Simulation summary

crystal, system, method, remark, segregation energy from substitutional solution in bulk ruthenium (negative when the solute is bound) [eV]
Ag atom at the [1-210]-axis symmetric tilt grain boundary on the (20-21) plane of hcp Ru, "solute swapped for a Ru atom 2.4 Å from the plane of the boundary, one per 0.72 nm² of boundary area", r2SCAN meta-GGA, this method missed its lab check, -0.19